Simulation summary

With GGA-PBEsol, we obtain for ordered W0.75Mo0.25O3 (P4) an enthalpy of formation of -2.13 eV atom⁻¹.
With GGA-PBEsol, we obtain for PdNiBi2 (P-3m1) (remark: doubtful: it includes the strain energy of another functional's geometry) an enthalpy of formation of -0.17 eV atom⁻¹.
Calculations on ordered In0.25Ga0.5Al0.25P0.75Sb0.25 (Pm) with AM05 yield an enthalpy of formation of -0.24 eV atom⁻¹.
With PET-MAD-S 1.6 (machine-learned potential), we obtain for PbSi5Ge4C2 (Cm) an enthalpy of formation of 0.33 eV atom⁻¹.